First-principles data

r2SCAN predicts that a Ge substitutional on Mn in AlB2-type MnB$_{2}$ (P6/mmm) (1 out of 8) (remark: not the ground state; doubtful) has a net magnetic moment of the simulation cell (spin only) of 23.06 μB.